DFT results

[DFT-r2SCAN] B₆P₅N [Cm], neutral Va_{B} defect (site 2 of 4), 36-atom simulation cell, with respect to the elemental phases: formation energy = 3.54 eV
[DFT-PBE] HfPtSi [Pnma], (0 1 0) facet, 5.8 Å thick film (remark: doubtful: it includes the strain energy of another functional's geometry): surface energy = 2.34 J/m2